Computed values

## Ga_Si near the Si₃N₄/Al₀.₂₅Ga₀.₇₅N polar-face interfaces, amorphous Si₃N₄ on Al₀.₂₅Ga₀.₇₅N(0001) (metal polarity), interface 1, 1.9 Å into the Si₃N₄, N coordination 4
TASK results
remark: one site in one model; a metastable level in HSE06; includes a wider rearrangement of the stack; involves a charge at which the stack's own anions bond to each other; the defect moves or rebonds away from this site; the same calculation in HSE06 missed its lab check
transition level above valence band of Al0.25Ga0.75N (+1/0): 1.19 eV

## interstitial H near the Al₂O₃/Al₀.₂₅Ga₀.₇₅N(0001) interface, 4.6 Å inside the amorphous Al₂O₃ from interface 2, where it meets the N face (0001̄) of Al₀.₂₅Ga₀.₇₅N, charge +1 geometry bonded to 1 O, charge -1 geometry bonded to 2 Al
r2SCAN meta-GGA results
remark: one site in one model; one charge is only metastable; its depth differs with its charge; the same calculation in HSE06 missed its lab check
transition level above valence band of Al0.25Ga0.75N (+1/0): 4.10 eV

## Al vacancy near the SiO₂/Al₀.₂₅Ga₀.₇₅N interface, polar faces of Al₀.₂₅Ga₀.₇₅N, 3.9-Å depth in Al₀.₂₅Ga₀.₇₅N relative to interface 2, (0001̄) (N-polar) Al₀.₂₅Ga₀.₇₅N face adjoining SiO₂, bonded to 4 N atoms
TASK results
remark: one site in one model; not converged with the cell's size; an unsure charge correction; the same calculation in HSE06 missed its lab check
transition level above valence band of Al0.25Ga0.75N (-2/-3): 1.60 eV